Formula	Symmetry	Method	Average distance from the Se site to its 6 nearest neighbors [Å]
Mg4ZnCdSe6	C2, no. 5	HSE06	2.741
Pb2Se3	C2/c, no. 15	PBEsol	3.109
In2SnGeSe4	P2/m, no. 10	r²SCAN	2.924
Mg2PbSnSe4	P2/m	HSE06	2.906
Pb5SnSe6	C2/m, no. 12	HSE06	3.073
Ti6C5Se	C2/m, no. 12	r²SCAN	2.442
Pb6CdSnSe8	P2/m	r²SCAN	3.052